Simulation summary

Formula	Symmetry	System	Functional	Result
c-indium sesquioxide	-	Ga-for-In substitution complexed with a N-for-O substitution, charge +2, spin 1/2, on the In site with 6 O at a mean 2.19 Å, about C1 symmetry, nucleus: In with 5 O at 2.10 to 2.17 Å, 3.04 Å from the atom with the most spin	r2SCAN on HSE06 geometries	e²Qq/h of ¹¹⁵In 311 MHz; local spin population from Voronoi analysis 0.010 electrons
IGZO	P2/m	vanadium-for-Ga substitution, Ga and Zn ordered in rows, charge 0, spin 1, about Cs symmetry, nucleus: In with 6 O at 2.15 to 2.21 Å, 3.63 Å from the atom with the most spin, mean of 2 alike	HSE06	e²Qq/h of ¹¹⁵In 150 MHz; electric field gradient asymmetry parameter 0.81; local spin population from Voronoi analysis 0.002 electrons; Ns↑ − Ns↓ in the atom's PAW sphere 0.002 electrons; p-projected spin magnetization within the atom's PAW sphere 0.001 electrons